compound & space group & system & theory & result \\
\hline
Be & P63/mmc & neutral Be vacancy, 72-atom cell & PBE+rVV10L & density of states within about 0.4 eV of the Fermi level 0.092 states/eV per atom \\
PbFCl-type BiOBr & - & two-dimensional structure, 1L nanosheet & r²SCAN+D3(BJ) & mean distance to the nearest neighbour 2.608 Å; height between the outermost atoms 5.700 Å; lattice constant a 3.900 Å \\
NbSiC$_{2}$ & - & (11$\bar{2}$0)-oriented slab, approx. thickness 8 Å, Ti instead of the outermost Nb & DFT-PBEsol & work function 3.88 eV \\
monoclinic Al$_{4}$PAs$_{3}$ & Cm & neutral antisite P on the As sublattice (site 2 of 4), pure-element reservoirs, 32-atom supercell & DFT-PBE & defect formation energy -0.24 eV \\